Calculated properties

DFT (LDA) gives monoclinic ZrO2:Se (P21/c, Se on 3.12% of anion sites) (Zr32O62Se2 supercell, cell shape and volume relaxed to zero stress) a mean static relative permittivity at constant strain of 21.3, a lowest principal static dielectric constant at constant strain of 17.3, an intermediate principal value of the clamped static dielectric tensor of 21.7 and a highest principal static k value at fixed strain of 24.9.

DD-PBE0 on HSE06 geometries predicts that a zirconium vacancy complexed with fluorine on the oxygen site in zircon (O4SiZr) (charge 0, spin 1/2, about C1 symmetry, nucleus: Zr with 8 O at 2.13 to 2.28 Å, 4.16 Å from the atom with the most spin) (remark: this charge is never the stable one) has a quadrupole interaction constant eQV_zz/h for zirconium-91 of -15.5 MHz and a local spin population from Voronoi analysis of 0.000 electrons.

DFT-r2SCAN predicts that a hydrogen interstitial complexed with yttrium on the aluminum site in corundum (Al2O3) (charge +1, atom: O with 1 H at 0.99 Å, 3 Al at 1.93 to 2.19 Å and 1 Y at 2.40 Å, 1.0 Å from the defect) has a ground-state Bader charge of O of -1.55 e and a shift in the QTAIM atomic charge of O from its value in the defect-free crystal of 0.12 e.

harmonic transition-state theory on r2SCAN+rVV10//rev-vdW-DF2 gives CF2C(O)CHC(CF3)O* → CF2C(O)CC(CF3)O* + H*, Al/Cu-terminated η2-CuAl(001), axes b < c < a (remark: the same calculation in rev-vdW-DF2 missed its lab check on barriers) a log10 of the forward rate constant in s⁻¹ at 200 °C of -4.3, a log10 of the forward rate constant in s⁻¹ at 300 °C of -1.1, a log10 of the forward rate constant in s⁻¹ at 400 °C of 1.1 and a 300 °C reverse rate constant per site at unit coverages, log10(k/s⁻¹) of 3.9.

ωB97X-D3(BJ) predicts that the gas-phase oxidative addition IrH(CO)3 + Si2H6 → IrH(SiH3)2(CO)3 has a singlet TS entropy relative to isolated reactants (T = 298 K, p = 1 bar) of -159.0 J/(mol K) and a zero-point energy of the singlet transition state relative to the separated reactants of 6.2 kJ mol⁻¹.

RPBE at r2SCAN's lattice gives a phosphorus vacancy complexed with carbon on the phosphorus site in InP (charge 0, C1 symmetry, local vibrational mode: the 2nd highest of 3) a harmonic vibrational frequency (64-site supercell, single k-point) of 524 cm^-1.

PBE0-D3(BJ)//ωB97X-D3(BJ) predicts that gaseous SiCpH2 (name: (cyclopentadienyl)dihydridosilicon) (remark: not checked against measurements) has an adiabatic electron affinity Eea of 1.50 eV and an E(neutral) − E(anion) at the anion's equilibrium geometry of 2.21 eV.

PBEsol ΔSCF on r2SCAN geometries predicts that oxygen on the nitrogen site complexed with a nitrogen antisite on the boron site in hexagonal BN (at the measured lattice, charge -1, atom: O with 2 B at 1.37 Å, part of the defect) (remark: such values missed their lab check) has an O 1s core-level binding energy shift relative to substitutional O on the N site in charge state +1 of -4.92 eV.

DFT-r2SCAN gives Cu diffusion along the coincidence interface of Ru(0001) with N-terminated WC-type TaN(0001) (matched at 16:13 surface cells, rotated by 13.9°, TaN strained by 2.2% and 2.2%) (remark: this method missed its lab check; an idealized interface; not relaxed in its magnetic state) an energy of the segregated solute minus that at its most stable site in bulk Ru of -0.90 eV.

HSE06 on r2SCAN geometries gives an In atom (bonded to 7 O; 3.65 Å from the defect) at an O vacancy with one H 2.1 Å away (charge -1; as H on metal; the missing O was bonded to 3 In; the metals nearest to the vacant site are In at 1.6 Å, In at 1.8 Å, In at 2.1 Å, In at 3.6 Å and In at 3.8 Å) in In2O3 in the amorphous phase (remark: such values missed their lab check, which had only other elements; a learned potential made the glass; it may ionize in a larger cell; metals trap two of the electrons, and in HSE06 such forms are almost never as stable as charge +1) a quadrupole coupling constant C_Q of ¹¹⁵In of 110 MHz.

ωB97M-V/SMD//B3LYP-D4 predicts that the aqueous cleavage of the Si-O bond of Si(CF3)(OH)2-OSiH3 (a cluster model of a low-k film or a silane's monolayer) by water (extra explicit H2O: 3, medium: pure water, mechanism: associative) (remark: this method missed its lab check; in ωB97M-V/SMD it lies below a neighboring minimum, so is no barrier from that side) has a ΔG(separated reactants → TS2) at 25 °C (H transfer) of 35.5 kJ mol⁻¹ and a ΔG(TS3, H transfer) vs. separated reactants at 25 °C of 36.4 kJ mol⁻¹.

r2SCAN+rVV10 predicts that the reaction 1/2 S2(g) → S(surface) on initially bare W(110), after adsorbing 3.5 S per nm² (0.85 nm² cell) (remark: this method missed its lab check) has a cumulative average reaction energy up to this coverage, starting from zero of -4.20 eV and an avg. reaction energy, initial coverage 1.2 nm⁻², final coverage as stated of -4.26 eV.

DFT-r2SCAN predicts that mode I cleavage on (10-11) in Bi in R-3m, rhombohedral (structure type A7, atomic plane spacing at the cut: 2.01 Å) (remark: not checked against measurements) has a rigid decohesion energy (sum over both surfaces, no relaxation) of 1.224 J m-2, a critical cleavage stress σc for rigid separation of 6.81 GPa, an opening δ at σ_max of 0.8 Å and a rigid W_sep per broken bond of 0.50 eV.

DFT-r2SCAN gives ZnO, layered hexagonal, buckling suppressed by constraint, Be dopant on 8.33% of cation sites (epitaxially strained to the (0001) plane of the wurtzite phase at -2% biaxial strain, single Zn44Be4O48 SQS) (remark: not checked against measurements) an a-axis length of 3.124 Å and a unit-cell dimension along the c axis of 5.406 Å.

rev-vdW-DF2 predicts that the band of the Ga-O stretch of OH bonded to Ga (one mode per cell) at the reacting site before the step O-AlCl2* + H2O → O-AlCl(OH)* + HCl (earlier: AlCl3 monomer binds at O-H and loses Cl as HCl) on amorphous InGaZnO4 with 6.9 OH per nm² (1.2 nm² cell) (remark: not checked against measurements; one small patch, and a learned potential made the glass) has an out-of-plane IR intensity per cell of 5.9 km/mol.

rev-vdW-DF2 gives the dissociation of adsorbed CH2NHC into adsorbed CHNHC and H on the Co/Si-terminated CoSi2(110) surface a transition-state C–H bond length for the bond being broken of 1.72 Å, a ν_imag of the transition state (magnitude, slab frozen) of 710 cm^-1, a net Bader charge of the adsorbate at the transition state of -1.86 e and a ZPE(TS) − ZPE(reactant state) of -0.16 eV.

DFT-PBEsol gives adsorbed atomic Br on the (0001) surface of Ru in P63/mmc (unreconstructed, with the A step (close-packed, with a square microfacet), on the vicinal (01-19) surface with terraces 10.5 Å wide on average, between A and B steps in turn, one Br per 8.1 Å of step, with Br at the step, in an hcp hollow, bonded to 2 Ru of the step's edge and 1 Ru of the terrace) (remark: converged only to about 0.04 eV) a work function minus that of the bare surface of -0.06 eV.

r2SCAN+rVV10//rev-vdW-DF2 gives the N2/Rh(100) adsorption system (remark: the same calculation in rev-vdW-DF2 missed its lab check) an adsorption energy E_ads (negative = bound) of -0.94 eV and a formation energy relative to NH3(g) and H2(g) of 1.05 eV.

ωB97M-V/SMD//B3LYP-D4 predicts that the aqueous oxidation of the Si-H bond of an edge Si(OH)-H group on an H-capped ten-atom silicon cage modelling the Si(100) face, by H2O2 with NH3 (1 mol dm⁻³ preassociated etchant, 3 further water molecules treated explicitly, oxidation in more than one elementary step) (remark: this method missed its lab check; probably too high, as this functional overestimates saddles with a long O-O bond) has a Gibbs energy of activation at 25 °C taken as the largest increase from the reactants or any preceding minimum of 82.2 kJ mol⁻¹ and a base-10 logarithm of the per-bond Eyring rate in s⁻¹ at 25 °C and a pre-associated etchant concentration of 1 mol L⁻¹ of -1.6.

DFT-r2SCAN predicts that a Ga atom (bonded to 4 O; 2.56 Å from the defect) at interstitial H (charge -1; as a hydroxyl; nearest metals Ga at 2.3 Å, Ga at 2.6 Å, Zn at 2.6 Å, Ga at 2.7 Å and In at 2.9 Å) in amorphous In-Ga-Zn oxide (In:Ga:Zn = 3:2:1) (remark: such values missed their lab check; a learned potential made the glass; it may ionize in a larger cell; metals trap two of the electrons, and in HSE06 such forms are almost never as stable as charge +1) has a ⁷¹Ga quadrupole coupling constant (C_Q) of -24.2 MHz and an EFG asymmetry parameter η of 0.86.

HSE06 on r2SCAN geometries predicts that a Ga atom (bonded to 4 O at 1.80 to 1.90 Å) in gallium zinc oxide (amorphous, 5 Ga per 1 Zn) (defect-free, melt-quenched sample 8) (remark: such values missed their lab check; a learned potential made the glass) has a ⁷¹Ga quadrupole coupling constant (C_Q) of -12.8 MHz.

r2SCAN ΔSCF on r2SCAN+rVV10 geometries gives a C atom (in C12H10Co2O6; bonded to 3 C and Co) of reacted dicobalt hexacarbonyl tert-butylacetylene (rearranged) on clean m-HfO2(-111) (adsorbate coverage of 0.76 per nm²) (remark: not checked against measurements; other products may be lower; less sure, as electrons probably drifted into a level that the hole pulls down) a core-level C 1s binding-energy shift (relative to C bonded to 2 C and 2 Co in gaseous CCTBA) of 0.09 eV and a final-state (screening) part of the C 1s shift (relative to C bonded to 2 C and 2 Co in gaseous CCTBA) of -0.59 eV.

DFT-HSE06 gives chromium on the tin site in rutile O2Sn in P4_2/mnm, tetragonal (ground-state configuration in each charge state) (remark: the spin is unsure; the supercell may bias an open shell's anisotropy; not checked against measurements) a P_min (q = +1, EF at VBM), lowest principal value of the elastic dipole tensor Pij (P > 0 for expansion) of -15.3 eV, a P2 (principal elastic dipole components ordered P1 ≤ P2 ≤ P3, positive = expansive), q = +1, EF = E_VBM of -13.6 eV and a P1 in the +1 charge state for EF = Ev (elastic dipole principal values ordered P1 ≥ P2 ≥ P3, positive for dilatation of the crystal) of -10.0 eV.

BEEF-vdW on rescaled rev-vdW-DF2 geometries gives outward diffusion of F at the Mo(100) surface (1.3 F atoms/nm², from its most stable site up to 2.15 Å deep to that on the surface) (remark: not checked against measurements) an overall energy barrier without zero-point correction of 0.24 eV.

DFT-HSE06 gives P on Si's site in β-Si3N4 in P63/m (charge -3, P relaxed off the site, like an interstitial beside a vacancy) a shortest P–N distance among the neighbors of P and of its initial site of 1.77 Å, a P–N bond-stretching force constant (closest N atom among the neighbours of P and of its original site) of 11.9 eV/Å², a P–N distance for the 2nd nearest N atom among the neighbors of P and of its initial site of 1.78 Å, a P–N stretching force constant for the 2nd nearest N atom among the neighbors of P and of its initial site of 14.4 eV/Å², a shortest P–Si distance among the neighbors of P and of its initial site of 2.23 Å and a P–Si bond-stretching force constant (closest Si atom among the neighbours of P and of its original site) of 7.9 eV/Å².

DFT-HSE06 predicts that Sr on La's site next to interstitial H in rhombohedral LaAlO3 in R-3c (in its lowest form at each charge) (remark: rough, as the host's stress is far from linear; the pair may not be bound; not checked against measurements) has a change in defect formation energy at -1.5% volumetric strain under hydrostatic deformation, charge state -2, Fermi level at the VBM of 131 meV, a change in defect formation energy at +1.5% volumetric strain under hydrostatic deformation, charge state -2, Fermi level at the VBM of -132 meV and a change in defect formation energy at -1% strain under uniaxial stress along [100] for charge state -2, most favorable orientation, Fermi level at the VBM of -198 meV.

DFT-r2SCAN gives Sc on Zr's site in monoclinic ZrO2 in P21/c (in its lowest form at each charge) (remark: not checked against measurements) a relaxation volume in charge state -1 with the Fermi level at the valence band maximum of 0.5 Å³, a relaxation volume ΔV_rel of the -1 charge state, Fermi energy at the conduction band edge of 0.4 Å³, a slope of defect formation energy vs. (001) biaxial tensile strain, charge state -1, Fermi level at VBM of -23 meV/% and a formation energy strain slope, uniaxial tension ∥ [100], q = -1, EF − E_VBM = 0 of -39 meV/%.

HSE06 ΔSCF on r2SCAN geometries predicts that yttrium on the hafnium site complexed with nitrogen on the oxygen site in ordered Hf0.5Zr0.5O2 in Pc, monoclinic (polar orthorhombic phase, Hf and Zr in alternate (001) planes, charge 0, on the O site with 2 Zr at 2.04 to 2.16 Å and 1 Hf at 2.13 Å, atom: Zr with 6 O at 2.06 to 2.25 Å and 1 N at 2.15 Å, 2.2 Å from the defect) (remark: such values missed their lab check, which had only other elements) has a Zr 3d binding energy shift with respect to the pristine bulk of -0.36 eV.

DFT-PBEsol gives a random distribution of Ni on the Al sublattice of Al in Fm-3m, cubic (defect-to-lattice-site ratio 2.9:100) a minimum Ni–Ni nearest-neighbor distance of 2.99 Å, a minimum Ni–Al nearest-neighbor distance of 2.61 Å and a minimum Al–Al nearest-neighbor distance of 2.62 Å.

G0W0@ωB97X-D3(BJ)//ωB97X-D3(BJ) gives gaseous CrOBr2 (name: dibromooxochromium) (remark: not checked against measurements) a binding energy of the occupied level numbered 1 from the HOMO, degenerate sets counted once of 10.4 eV, a binding energy of the occupied level numbered 2 from the HOMO, degenerate sets counted once of 10.9 eV, a binding energy of the occupied level numbered 3 from the HOMO, degenerate sets counted once of 11.2 eV, a binding energy of the occupied level numbered 4 from the HOMO, degenerate sets counted once of 11.3 eV, a binding energy of the occupied level numbered 5 from the HOMO, degenerate sets counted once of 11.5 eV and a binding energy of the occupied level numbered 6 from the HOMO, degenerate sets counted once of 11.8 eV.

HSE06-D3(BJ)//r2SCAN+rVV10 gives a neutral Al atom on Si's site in H-covered Si(001)-2×1, strained by −3.0% in its plane (2.22 nm² cell) (remark: r2SCAN+rVV10 missed its lab check; its electronic state is in doubt) a segregation energy from the ninth atomic layer to the top atomic layer (negative if favourable) of -0.30 eV, an E_seg (9th → 3rd atomic layer, between the dimer rows), negative when favorable of -0.27 eV, a surface segregation energy from the 9th to the 3rd atomic layer (below a dimer row), negative if favored of 0.12 eV, a ΔE_seg, 9th-to-4th-layer inter-row site, negative = favorable of -0.14 eV, an E(layer 4, under a dimer row) − E(layer 9), negative if favorable of 0.19 eV and an E_seg from layer 9 to layer 6, negative if favourable of 0.01 eV.

r2SCAN+rVV10 gives polar o-Hf0.5Zr0.5O2 with 6.25% of the cations replaced by Ba and 3.12% of the O sites left vacant as compensation (in-plane lattice fixed to the polar phase's (111) plane at 0% biaxial strain, most stable orientation of this phase, one Hf15Zr15Ba2O62 special quasirandom structure) an effective CN of Ba of 6.8, a mean bond length of barium atoms of 2.607 Å, an effective CN of Hf of 6.6, a mean bond length of hafnium atoms of 2.126 Å, an effective CN of Zr of 6.4 and a mean bond length of zirconium atoms of 2.138 Å.